Calculated properties

Within binary-encounter-Bethe (BEB) theory on G0W0 levels//ωB97X-D3(BJ), gaseous WO (name: tungsten monoxide) (remark: not checked against measurements; a ground state's spin is unsure) is found to have a total electron impact ionisation cross-section at 50 eV of 7.51 Å², a total electron impact ionisation cross-section at 70 eV of 7.64 Å², a total electron impact ionisation cross-section at 100 eV of 7.30 Å², a total electron impact ionisation cross-section at 200 eV of 5.75 Å², a total electron impact ionisation cross-section at 500 eV of 3.40 Å² and a total electron impact ionisation cross-section at 1000 eV of 2.07 Å².
Within binary-encounter-Bethe (BEB) theory on G0W0 levels//ωB97X-D3(BJ), gaseous VCp2 (name: bis(cyclopentadienyl)vanadium) (remark: not checked against measurements) is found to have a total electron impact ionisation cross-section at 50 eV of 27.8 Å², a total electron impact ionisation cross-section at 70 eV of 29.1 Å², a total electron impact ionisation cross-section at 100 eV of 28.2 Å², a total electron impact ionisation cross-section at 200 eV of 22.3 Å², a total electron impact ionisation cross-section at 500 eV of 13.1 Å² and a total electron impact ionisation cross-section at 1000 eV of 7.99 Å².
Within binary-encounter-Bethe (BEB) theory on G0W0 levels//ωB97X-D3(BJ), gaseous AlH(NMe2) (name: (dimethylamido)hydridoaluminium) (remark: not checked against measurements) is found to have a total electron impact ionisation cross-section at 50 eV of 12.2 Å², a total electron impact ionisation cross-section at 70 eV of 12.5 Å², a total electron impact ionisation cross-section at 100 eV of 11.9 Å², a total electron impact ionisation cross-section at 200 eV of 9.09 Å², a total electron impact ionisation cross-section at 500 eV of 5.20 Å² and a total electron impact ionisation cross-section at 1000 eV of 3.12 Å².
Within binary-encounter-Bethe (BEB) theory on G0W0 levels//ωB97X-D3(BJ), gaseous CH2SH (name: sulfanylmethyl radical) (remark: not checked against measurements) is found to have a total electron impact ionisation cross-section at 50 eV of 7.03 Å², a total electron impact ionisation cross-section at 70 eV of 7.20 Å², a total electron impact ionisation cross-section at 100 eV of 6.80 Å², a total electron impact ionisation cross-section at 200 eV of 5.16 Å², a total electron impact ionisation cross-section at 500 eV of 2.92 Å² and a total electron impact ionisation cross-section at 1000 eV of 1.74 Å².
Within binary-encounter-Bethe (BEB) theory on G0W0 levels//ωB97X-D3(BJ), gaseous TaClBr2 (name: dibromochlorotantalum) (remark: not checked against measurements; a ground state's spin is unsure) is found to have a total electron impact ionisation cross-section at 50 eV of 16.8 Å², a total electron impact ionisation cross-section at 70 eV of 17.0 Å², a total electron impact ionisation cross-section at 100 eV of 16.0 Å², a total electron impact ionisation cross-section at 200 eV of 12.1 Å², a total electron impact ionisation cross-section at 500 eV of 6.82 Å² and a total electron impact ionisation cross-section at 1000 eV of 4.07 Å².
Within binary-encounter-Bethe (BEB) theory on Hartree-Fock orbitals with an ωB97M-V threshold, gaseous Co(CO)2(NO)(py) (name: dicarbonyl(nitrosyl)(pyridine)cobalt) (remark: not checked against measurements; its ionization threshold is unsure; spin-contaminated) is found to have a total electron impact ionisation cross-section at 50 eV of 18.5 Å², a total electron impact ionisation cross-section at 70 eV of 20.7 Å², a total electron impact ionisation cross-section at 100 eV of 21.3 Å², a total electron impact ionisation cross-section at 200 eV of 18.4 Å², a total electron impact ionisation cross-section at 500 eV of 11.6 Å² and a total electron impact ionisation cross-section at 1000 eV of 7.26 Å².
Within binary-encounter-Bethe (BEB) theory on G0W0 levels//ωB97X-D3(BJ), gaseous Zr(NEtMe)3 (name: tris(ethylmethylamido)zirconium) (remark: not checked against measurements) is found to have a total electron impact ionisation cross-section at 50 eV of 40.1 Å², a total electron impact ionisation cross-section at 70 eV of 41.8 Å², a total electron impact ionisation cross-section at 100 eV of 40.3 Å², a total electron impact ionisation cross-section at 200 eV of 31.5 Å², a total electron impact ionisation cross-section at 500 eV of 18.3 Å² and a total electron impact ionisation cross-section at 1000 eV of 11.0 Å².
gaseous HfCpF (name: (cyclopentadienyl)fluorohafnium) was studied in binary-encounter-Bethe (BEB) theory on G0W0 levels//ωB97X-D3(BJ) (remark: not checked against measurements; spin-contaminated), where its total electron impact ionisation cross-section at 50 eV equals 17.5 Å², its total electron impact ionisation cross-section at 70 eV equals 18.2 Å², its total electron impact ionisation cross-section at 100 eV equals 17.6 Å², its total electron impact ionisation cross-section at 200 eV equals 14.0 Å², its total electron impact ionisation cross-section at 500 eV equals 8.24 Å² and its total electron impact ionisation cross-section at 1000 eV equals 5.01 Å².
gaseous FeCp2 (name: bis(cyclopentadienyl)iron) was studied in binary-encounter-Bethe (BEB) theory on Hartree-Fock orbitals with an ωB97M-V threshold (remark: not checked against measurements; its ionization threshold is unsure), where its total electron impact ionisation cross-section at 50 eV equals 24.0 Å², its total electron impact ionisation cross-section at 70 eV equals 25.6 Å² and its total electron impact ionisation cross-section at 100 eV equals 25.2 Å².
gaseous Mo(CO)5(NMe3) (name: pentacarbonyl(trimethylamine)molybdenum) was studied in binary-encounter-Bethe (BEB) theory on Hartree-Fock orbitals with an ωB97M-V threshold (remark: not checked against measurements), where its total electron impact ionisation cross-section at 50 eV equals 25.4 Å², its total electron impact ionisation cross-section at 70 eV equals 27.9 Å², its total electron impact ionisation cross-section at 100 eV equals 28.1 Å², its total electron impact ionisation cross-section at 200 eV equals 23.4 Å², its total electron impact ionisation cross-section at 500 eV equals 14.3 Å² and its total electron impact ionisation cross-section at 1000 eV equals 8.80 Å².
Within binary-encounter-Bethe (BEB) theory on G0W0 levels//ωB97X-D3(BJ), gaseous Fe(allyl)2 (name: bis(allyl)iron) (remark: not checked against measurements) is found to have a total electron impact ionisation cross-section at 50 eV of 20.2 Å², a total electron impact ionisation cross-section at 70 eV of 21.3 Å², a total electron impact ionisation cross-section at 100 eV of 20.9 Å², a total electron impact ionisation cross-section at 200 eV of 16.9 Å², a total electron impact ionisation cross-section at 500 eV of 10.3 Å² and a total electron impact ionisation cross-section at 1000 eV of 6.32 Å².
gaseous Pt(allyl)2 (name: bis(allyl)platinum) was studied in binary-encounter-Bethe (BEB) theory on G0W0 levels//ωB97X-D3(BJ) (remark: not checked against measurements), where its total electron impact ionisation cross-section at 50 eV equals 23.8 Å², its total electron impact ionisation cross-section at 70 eV equals 24.7 Å², its total electron impact ionisation cross-section at 100 eV equals 23.8 Å², its total electron impact ionisation cross-section at 200 eV equals 18.7 Å², its total electron impact ionisation cross-section at 500 eV equals 10.9 Å² and its total electron impact ionisation cross-section at 1000 eV equals 6.60 Å².
gaseous WCl(NH2) (name: amidochlorotungsten) was studied in binary-encounter-Bethe (BEB) theory on G0W0 levels//ωB97X-D3(BJ) (remark: not checked against measurements; a ground state's spin is unsure), where its total electron impact ionisation cross-section at 50 eV equals 12.7 Å², its total electron impact ionisation cross-section at 70 eV equals 13.0 Å², its total electron impact ionisation cross-section at 100 eV equals 12.3 Å², its total electron impact ionisation cross-section at 200 eV equals 9.55 Å², its total electron impact ionisation cross-section at 500 eV equals 5.51 Å² and its total electron impact ionisation cross-section at 1000 eV equals 3.32 Å².
Within binary-encounter-Bethe (BEB) theory on G0W0 levels//ωB97X-D3(BJ), gaseous Ti(NMe2)(OH)2 (name: (dimethylamido)dihydroxotitanium) (remark: not checked against measurements) is found to have a total electron impact ionisation cross-section at 50 eV of 16.0 Å², a total electron impact ionisation cross-section at 70 eV of 17.1 Å², a total electron impact ionisation cross-section at 100 eV of 16.9 Å², a total electron impact ionisation cross-section at 200 eV of 13.8 Å², a total electron impact ionisation cross-section at 500 eV of 8.34 Å² and a total electron impact ionisation cross-section at 1000 eV of 5.11 Å².
gaseous TiF (name: titanium monofluoride) was studied in binary-encounter-Bethe (BEB) theory on G0W0 levels//ωB97X-D3(BJ) (remark: not checked against measurements), where its total electron impact ionisation cross-section at 50 eV equals 5.72 Å², its total electron impact ionisation cross-section at 70 eV equals 6.01 Å², its total electron impact ionisation cross-section at 100 eV equals 5.95 Å², its total electron impact ionisation cross-section at 200 eV equals 4.98 Å², its total electron impact ionisation cross-section at 500 eV equals 3.11 Å² and its total electron impact ionisation cross-section at 1000 eV equals 1.94 Å².
Within binary-encounter-Bethe (BEB) theory on Hartree-Fock orbitals with an ωB97M-V threshold, gaseous RhCp(vtms)(CO) (name: carbonyl(cyclopentadienyl)(vinyltrimethylsilane)rhodium) (remark: not checked against measurements) is found to have a total electron impact ionisation cross-section at 50 eV of 32.2 Å², a total electron impact ionisation cross-section at 70 eV of 34.4 Å², a total electron impact ionisation cross-section at 100 eV of 33.8 Å², a total electron impact ionisation cross-section at 200 eV of 27.1 Å², a total electron impact ionisation cross-section at 500 eV of 16.1 Å² and a total electron impact ionisation cross-section at 1000 eV of 9.78 Å².
gaseous PdCp(allyl) (name: (allyl)(cyclopentadienyl)palladium) was studied in binary-encounter-Bethe (BEB) theory on G0W0 levels//ωB97X-D3(BJ) (remark: not checked against measurements), where its total electron impact ionisation cross-section at 50 eV equals 26.7 Å², its total electron impact ionisation cross-section at 70 eV equals 27.9 Å², its total electron impact ionisation cross-section at 100 eV equals 27.0 Å², its total electron impact ionisation cross-section at 200 eV equals 21.5 Å², its total electron impact ionisation cross-section at 500 eV equals 12.7 Å² and its total electron impact ionisation cross-section at 1000 eV equals 7.68 Å².
Within binary-encounter-Bethe (BEB) theory on G0W0 levels//ωB97X-D3(BJ), gaseous Rh(SiH3)(CO)2 (name: dicarbonyl(silyl)rhodium) (remark: not checked against measurements) is found to have a total electron impact ionisation cross-section at 50 eV of 16.5 Å², a total electron impact ionisation cross-section at 70 eV of 17.4 Å², a total electron impact ionisation cross-section at 100 eV of 17.1 Å², a total electron impact ionisation cross-section at 200 eV of 13.9 Å², a total electron impact ionisation cross-section at 500 eV of 8.33 Å² and a total electron impact ionisation cross-section at 1000 eV of 5.10 Å².
gaseous Hf(O)H (name: hydridooxohafnium) was studied in binary-encounter-Bethe (BEB) theory on G0W0 levels//ωB97X-D3(BJ) (remark: not checked against measurements), where its total electron impact ionisation cross-section at 50 eV equals 7.36 Å², its total electron impact ionisation cross-section at 70 eV equals 7.56 Å², its total electron impact ionisation cross-section at 100 eV equals 7.25 Å², its total electron impact ionisation cross-section at 200 eV equals 5.73 Å², its total electron impact ionisation cross-section at 500 eV equals 3.38 Å² and its total electron impact ionisation cross-section at 1000 eV equals 2.05 Å².
gaseous ZrF(OH) (name: fluoro(hydroxo)zirconium) was studied in binary-encounter-Bethe (BEB) theory on G0W0 levels//ωB97X-D3(BJ) (remark: not checked against measurements; a ground state's spin is unsure), where its total electron impact ionisation cross-section at 50 eV equals 8.31 Å², its total electron impact ionisation cross-section at 70 eV equals 8.79 Å², its total electron impact ionisation cross-section at 100 eV equals 8.67 Å², its total electron impact ionisation cross-section at 200 eV equals 7.14 Å², its total electron impact ionisation cross-section at 500 eV equals 4.36 Å² and its total electron impact ionisation cross-section at 1000 eV equals 2.69 Å².
gaseous NiMe2(cod) (name: (1,5-cyclooctadiene)dimethylnickel) was studied in binary-encounter-Bethe (BEB) theory on Hartree-Fock orbitals with an ωB97M-V threshold (remark: not checked against measurements; its ionization threshold is unsure), where its total electron impact ionisation cross-section at 50 eV equals 24.7 Å², its total electron impact ionisation cross-section at 70 eV equals 26.8 Å², its total electron impact ionisation cross-section at 100 eV equals 26.8 Å², its total electron impact ionisation cross-section at 200 eV equals 22.3 Å², its total electron impact ionisation cross-section at 500 eV equals 13.7 Å² and its total electron impact ionisation cross-section at 1000 eV equals 8.46 Å².
gaseous NiCp (name: (cyclopentadienyl)nickel) was studied in binary-encounter-Bethe (BEB) theory on G0W0 levels//ωB97X-D3(BJ) (remark: not checked against measurements), where its total electron impact ionisation cross-section at 50 eV equals 15.3 Å², its total electron impact ionisation cross-section at 70 eV equals 16.4 Å², its total electron impact ionisation cross-section at 100 eV equals 16.4 Å², its total electron impact ionisation cross-section at 200 eV equals 13.9 Å², its total electron impact ionisation cross-section at 500 eV equals 8.81 Å² and its total electron impact ionisation cross-section at 1000 eV equals 5.54 Å².
gaseous BaBr (name: barium monobromide) was studied in binary-encounter-Bethe (BEB) theory on G0W0 levels//ωB97X-D3(BJ) (remark: not checked against measurements; too low, as an outer core shell is left out), where its total electron impact ionisation cross-section at 50 eV equals 11.4 Å², its total electron impact ionisation cross-section at 70 eV equals 10.4 Å², its total electron impact ionisation cross-section at 100 eV equals 9.08 Å², its total electron impact ionisation cross-section at 200 eV equals 6.20 Å², its total electron impact ionisation cross-section at 500 eV equals 3.26 Å² and its total electron impact ionisation cross-section at 1000 eV equals 1.89 Å².
gaseous Si(NH2)(NMe2)2 (name: amidobis(dimethylamido)silicon) was studied in binary-encounter-Bethe (BEB) theory on G0W0 levels//ωB97X-D3(BJ) (remark: not checked against measurements), where its total electron impact ionisation cross-section at 50 eV equals 22.9 Å², its total electron impact ionisation cross-section at 70 eV equals 24.0 Å², its total electron impact ionisation cross-section at 100 eV equals 23.2 Å², its total electron impact ionisation cross-section at 200 eV equals 18.2 Å², its total electron impact ionisation cross-section at 500 eV equals 10.6 Å² and its total electron impact ionisation cross-section at 1000 eV equals 6.37 Å².
gaseous Ni(dmae)2 (name: bis(2-dimethylaminoethoxo)nickel) was studied in binary-encounter-Bethe (BEB) theory on G0W0 levels//ωB97X-D3(BJ) (remark: not checked against measurements), where its total electron impact ionisation cross-section at 50 eV equals 33.8 Å², its total electron impact ionisation cross-section at 70 eV equals 36.5 Å², its total electron impact ionisation cross-section at 100 eV equals 36.3 Å², its total electron impact ionisation cross-section at 200 eV equals 30.2 Å², its total electron impact ionisation cross-section at 500 eV equals 18.6 Å² and its total electron impact ionisation cross-section at 1000 eV equals 11.5 Å².
gaseous Hf(OMe)2 (name: dimethoxohafnium) was studied in binary-encounter-Bethe (BEB) theory on G0W0 levels//ωB97X-D3(BJ) (remark: not checked against measurements), where its total electron impact ionisation cross-section at 50 eV equals 15.0 Å², its total electron impact ionisation cross-section at 70 eV equals 15.5 Å², its total electron impact ionisation cross-section at 100 eV equals 15.0 Å², its total electron impact ionisation cross-section at 200 eV equals 11.9 Å², its total electron impact ionisation cross-section at 500 eV equals 7.05 Å² and its total electron impact ionisation cross-section at 1000 eV equals 4.29 Å².
gaseous TeMePh (name: methyl(phenyl)tellurium) was studied in binary-encounter-Bethe (BEB) theory on Hartree-Fock orbitals with an ωB97M-V threshold (remark: not checked against measurements), where its total electron impact ionisation cross-section at 50 eV equals 20.0 Å², its total electron impact ionisation cross-section at 70 eV equals 20.7 Å², its total electron impact ionisation cross-section at 100 eV equals 19.7 Å², its total electron impact ionisation cross-section at 200 eV equals 15.2 Å², its total electron impact ionisation cross-section at 500 eV equals 8.70 Å² and its total electron impact ionisation cross-section at 1000 eV equals 5.23 Å².
Within binary-encounter-Bethe (BEB) theory on G0W0 levels//ωB97X-D3(BJ), gaseous HfI(NMe2)2 (name: bis(dimethylamido)iodohafnium) (remark: not checked against measurements) is found to have a total electron impact ionisation cross-section at 50 eV of 27.6 Å², a total electron impact ionisation cross-section at 70 eV of 28.3 Å², a total electron impact ionisation cross-section at 100 eV of 26.8 Å², a total electron impact ionisation cross-section at 200 eV of 20.6 Å², a total electron impact ionisation cross-section at 500 eV of 11.8 Å² and a total electron impact ionisation cross-section at 1000 eV of 7.12 Å².
gaseous Rh(NH3) (name: amminerhodium) was studied in binary-encounter-Bethe (BEB) theory on G0W0 levels//ωB97X-D3(BJ) (remark: not checked against measurements), where its total electron impact ionisation cross-section at 50 eV equals 13.9 Å², its total electron impact ionisation cross-section at 70 eV equals 14.1 Å², its total electron impact ionisation cross-section at 100 eV equals 13.5 Å², its total electron impact ionisation cross-section at 200 eV equals 10.6 Å², its total electron impact ionisation cross-section at 500 eV equals 6.25 Å² and its total electron impact ionisation cross-section at 1000 eV equals 3.79 Å².
gaseous Mo(O)EtCl (name: chloro(ethyl)oxomolybdenum) was studied in binary-encounter-Bethe (BEB) theory on G0W0 levels//ωB97X-D3(BJ) (remark: not checked against measurements; a ground state's spin is unsure), where its total electron impact ionisation cross-section at 50 eV equals 15.5 Å², its total electron impact ionisation cross-section at 70 eV equals 16.4 Å², its total electron impact ionisation cross-section at 100 eV equals 15.9 Å², its total electron impact ionisation cross-section at 200 eV equals 12.7 Å², its total electron impact ionisation cross-section at 500 eV equals 7.46 Å² and its total electron impact ionisation cross-section at 1000 eV equals 4.53 Å².
Within binary-encounter-Bethe (BEB) theory on G0W0 levels//ωB97X-D3(BJ), gaseous TiCl(NH2)2 (name: diamidochlorotitanium) (remark: not checked against measurements) is found to have a total electron impact ionisation cross-section at 50 eV of 12.6 Å², a total electron impact ionisation cross-section at 70 eV of 13.3 Å², a total electron impact ionisation cross-section at 100 eV of 12.9 Å², a total electron impact ionisation cross-section at 200 eV of 10.3 Å², a total electron impact ionisation cross-section at 500 eV of 6.10 Å² and a total electron impact ionisation cross-section at 1000 eV of 3.71 Å².